compound & symmetry & case & method & remark & CBM effective mass [m_0] & lab value \\
\hline
zincblende AlAs & F$\bar{4}$3m & - & WC & - & 0.32 & electron mass = 0.71 m_e (zinc blende, density-of-states) \\
Ge$_3$Zr$_2$HfO$_9$ & P$\bar{3}$m1 & - & PBE & - & 0.58 & - \\
SnSe$_2$ & - & two-dimensional (2D) nanosheet & LDA (VWN) & - & 0.31 & - \\
Ba2YTaF12 & C222 & -1% uniaxial strain along [010] & PBEsol & doubtful: the differences between the cells may be largely numerical noise or rounding & 6.36 & - \\